{"formula": "MoW", "sg": "#146", "case": "under uniaxial strain of +0.5% in the [1-100] direction", "xc": "PBE", "mean density of states in a window of roughly ±0.2 eV centred on EF [states/eV per atom]": 0.423, "strain energy per atom [meV per atom]": 0.260, "tension-positive uniaxial stress [GPa]": 1.345}
{"formula": "L12 LaPd3", "xc": "r2SCAN", "remark": "doubtful", "mean density of states in a window of roughly ±0.2 eV centred on EF [states/eV per atom]": 0.233}